MnPd$_2$Ni (Pmm2), shear strain of +5.4% between the [100] and [010] directions
functional: DFT-PBEsol
remark: doubtful
shortest Mn–neighbor distance in the first coordination shell: 2.535 angstrom